otherwise unpassivated Ge(001)-(2×1), reaction SiH2CH3* → SiH(CH3)* + H* (decomposition of an adsorbed fragment; the group's H moves to a surface Ge atom that is two bonds from its site, and its Si atom bonds to a surface Ge atom that is two bonds from its site) at the two atoms of one dimer (Ge-SiH2CH3 and Ge-H), surface cell area 2.56 nm² / r2SCAN+rVV10 / zero-point energy difference between transition state and initial state: -0.05 eV / ΔE<sub>ZPE</sub> of the reaction: -0.01 eV
amorphous HfO2 with 6.7 OH per nm², reaction O-Hf(C5H5)(NMe2)2* + H2O → O-Hf(C5H5)(NMe2)(OH)* + HNMe2 (co-reactant's ligand exchange; following O-H* + HfCp(NMe2)3 → O-Hf(C5H5)(NMe2)2* + HNMe2; the grafted Hf is bonded to one O and one OH of the surface), 1.19 nm² cell / r2SCAN+rVV10 (remark: one patch of a glass that a learned potential made) / zero-point correction to E<sub>a</sub> from the adsorbed state: -0.03 eV / change in the transition-state energy on including ZPE, versus separated reactants: 0.06 eV / zero-point vibrational energy (ZPVE) correction to the adsorption energy of the reactant before it reacts: 0.10 eV / zero-point vibrational contribution to the energy of reaction, from isolated reactants to isolated products: 0.08 eV
hydroxylated α-Al2O3(0001), with 15.3 bridging OH per nm², reaction O-H* + [Cu(iPr-amd)]2 → O-Cu2(iPr-amd)* + HiPr-amd (first ligand exchange; iPr-amd = N,N'-diisopropylacetamidinato), 1.37 nm² cell / r2SCAN+rVV10 / zero-point correction to E<sub>a</sub> from the adsorbed state: -0.06 eV / change in the transition-state energy on including ZPE, versus separated reactants: -0.07 eV / zero-point vibrational energy (ZPVE) correction to the adsorption energy of the reactant before it reacts: -0.02 eV / zero-point vibrational contribution to the energy of reaction, from isolated reactants to isolated products: 0.01 eV
uncovered TiN(100) surface, reaction SiHCl3 → SiHCl2* + Cl* (dissociative adsorption), surface cell area 1.16 nm² / r2SCAN+rVV10 / zero-point correction to E<sub>a</sub> from the adsorbed state: -0.02 eV / change in the transition-state energy on including ZPE, versus separated reactants: 0.02 eV / zero-point vibrational energy (ZPVE) correction to the adsorption energy of the reactant before it reacts: 0.03 eV / ZPE contribution to the overall reaction energy, from the separated reactants to the product: 0.02 eV